Simulation summary

With HSE06 on r2SCAN+rVV10 geometries, we obtain for monolayer boron phosphide on a polar monolayer of CuInP2Se6 (2×2 on 1×1 cells, the polar layer strained to fit, the polar layer's dipole towards boron phosphide, which lies on its side with the Cu) (remark: not checked against measurements) a valence band offset (boron phosphide's edge minus the polar layer's) of 0.469 eV, a valence band edge of boron phosphide relative to the vacuum below the polar layer of -5.931 eV, a conduction band offset (boron phosphide's edge minus the polar layer's) of -0.276 eV and a conduction band edge of boron phosphide relative to the vacuum below the polar layer of -4.629 eV.
With PBEsol on HSE06 geometries, we obtain for the (Li_Ga + F_O) complex in β-gallium(III) oxide (charge 0, spin 1/2, on the Ga site with 4 O at a mean 1.84 Å and the O site with 3 Ga at a mean 1.91 Å, about C1 symmetry, nucleus: Ga with 4 O at 1.82 to 1.86 Å, 3.31 Å from the atom with the most spin) (remark: the isotropic part lacks core polarization) a ⁶⁹Ga isotropic hyperfine coupling of -21.7 MHz and a dipolar hyperfine coupling T(⁶⁹Ga) (A∥ = A_iso + 2T) of 0.66 MHz.